DFT results

[r2SCAN+D3(BJ)] ScBr2I (space group C2/m, #12), external pressure of 2 GPa (remark: without LO-TO splitting): top optical phonon = 281 cm⁻¹
[DD-RSH-CAM] Cs2AuBr (space group P4/mmm, #123), in the Cs2AuCl lattice: calculated band gap = 3.11 eV
[DFT (PBEsol)] zinc-blende MgTe, +2% uniaxial deformation along [001], cell otherwise fixed: lowest optical phonon at the zone centre (negative if imaginary) = 230.4 cm⁻¹, mean electronic relative permittivity = 5.583, long-wavelength refractive index (mean over directions) = 2.363, birefringence (extraordinary less ordinary index) = 0.007
[DFT (r2SCAN)] CoPd3 (space group P4/mmm), +1% biaxial strain in the (001) plane: volume = 14.2 Å³ per atom
[DFT (PBEsol)] BeCdGe2P4 (space group I-4, #82): energy of formation = -0.15 eV per atom
[DFT (PBEsol)] ZrGe2N4 (space group R3m, #160) (remark: without LO-TO splitting): top optical phonon = 854 cm⁻¹
[PBEsol+SOC] Sr2PtCo3 (space group R-3m, #166): net moment = 0.69 μB per atom
[MGGAC] MoGeO2 (space group C2/m, #12): mean Fermi velocity = 6.588 10⁵ m/s
[r2SCAN+rVV10] Sn2BiNbO6 (space group R3): lattice constant a = 5.544 Å, lattice constant c = 19.83 Å, density = 5.996 g/cm³, mean distance to the nearest neighbour = 2.061 Å
[DFT (PBEsol)] K2GeMoN4 (space group I-4, #82): energy of formation = -0.40 eV per atom
[B3LYP+SOC] Cd2SSe (space group I-42d): calculated band gap = 1.77 eV
[DFT (PBEsol)] YSc2InN4 (space group I4/mmm, #139) (remark: without LO-TO splitting): top optical phonon = 538 cm⁻¹